Simulation summary

Crystal & Space group & System & Method & Remark & Result \\
\hline
conversion of the ring species cyclo[CH$_2$CH$_2$CH$_2$CH$_2$CH]* to cyclo[CH$_2$CH$_2$CH$_2$CHCH]* with release of H* onto Co/Si-terminated CoSi(100) & - & - & r2SCAN+rVV10//rev-vdW-DF2 & not checked against measurements; the slab's lower magnetic state isn't used & energy change of the surface reaction, each species adsorbed on its own 0.03 eV \\
N$_2$ as a molecular interstitial in an amorphous oxide with cation composition Ga:Zn = 1:5 & - & at a void-edge site hosting molecular N$_2$ at q = 0, one N coordinated to Zn at 2.43 Å, the other not metal-coordinated, E$_F$ = E$_C$, N$_2$ gas reference & HISS & a learned potential made the glass; not checked against measurements; without dispersion; one site in one model & formation energy of the defect in the 0 charge state 1.28 eV \\
electron-impact cracking of PtCl2(CO) gas to PtCl2⁺ + CO + 2e⁻ & - & - & ωB97M-V//ωB97X-D3(BJ) & not checked against measurements & 0 K thermochemical limit for the reaction 12.05 eV \\
the asymmetric 33.6° grain boundary (-2 -13 5)/(-3 -3 2) (Σ33) in CsCl-type NiAl & - & - & DFT-PBEsol & not checked against measurements & specific grain boundary energy 1.21 J/m² \\
NiCl$_2$(10$\bar{1}$4) surface with one added formula unit of NiCl$_2$ & - & reaction Ni(NH3)* + NH3(g) → Ni(NH3)2* at the added Ni atom (originally bonded to 4 Cl), in-plane supercell area: 1.44 nm2 & r2SCAN+rVV10 & not checked against measurements & ΔE$_{uptake}$ of the ligand -1.28 eV \\
α-silicon nitride & - & C interstitial (C$_{\mathrm{i}}$) & DD-RSH-CAM & - & r$_{min}$(C–N), charge state q = +4 1.30 Å; r$_{min}$(C–N), charge state q = +2 1.26 Å; r$_{min}$(C–N), charge state q = +1 1.22 Å; r$_{min}$(C–N), charge state q = 0 1.26 Å; r$_{min}$(C–N), charge state q = -1 1.35 Å; r$_{min}$(C–N), charge state q = -2 1.54 Å \\
HfIr3B4 & P63/m & r2SCAN structure & r2SCAN + Boltzmann transport with a constant relaxation time & this method missed its lab check on Hall coefficients for a constant mean free path; so anisotropic that a polycrystal's value can lie far from the mean & ordinary R$_H$ (B ∥ a, B → 0, 295 K) -5.48 ×10⁻¹⁰ m³/C; low-field ordinary Hall coefficient R$_H$ at 295 K for B ∥ c 0.812 ×10⁻¹⁰ m³/C; ordinary ⟨R$_H$⟩ (295 K, B → 0, orientation average) -3.38 ×10⁻¹⁰ m³/C \\
splitting of chemisorbed CH$_2$NH$_2$ into adsorbed CHNH$_2$ and a hydrogen adatom on Al-terminated θ-CuAl$_2$(001) & - & - & r2SCAN+rVV10//rev-vdW-DF2 & not checked against measurements & energy change of the surface reaction, each species adsorbed on its own -0.18 eV \\